Computed values

Q: What does r2SCAN give for RbAuZn2 (R-3m)?
A: The energy above competing phases is -23 meV/atom and the states at Fermi level is 0.31 per eV per atom.

Task: estimate the r2SCAN+D4 result for HgCuSBr (Pmc2_1).
Answer: mean electron effective mass 0.29 m_e

Q: What does r2SCAN give for Na2SrC2O6 (R-3)?
A: The net magnetic moment is 0.0 μB/atom.

Q: What does r2SCAN give for AgS (P32)?
A: The net magnetic moment is 0.0 μB/atom.

Task: estimate the PET-OMAD, Reuss's bound at 300 K (on a structure that the potential relaxed and DFT didn't) result for Cu3Au-type Pb3Na.
Answer: Reuss bulk modulus at 300 K by a learned potential 29 GPa

Task: estimate the r2SCAN result for Nb2BP3O14 (P1).
Answer: theoretical least direct gap 4.17 eV

Q: What does r2SCAN+rVV10 give for magnesium sulfide (MgS2) (Pa-3)?
A: The volume is 19 Å³/atom.

Q: What does LDA give for the Li-Ce-Sn compound Li4CeSn2 (R-3m)?
A: The formation energy is -0.5 eV/atom.